Simulation summary

Ta(CH3O)2 adsorbed on the N-terminated (10-11) surface of ε-TaN; rev-vdW-DF2 (remark: this method missed its lab check); E_form using solid Ta and CH4, H2O and H2 gases as references -1.17 eV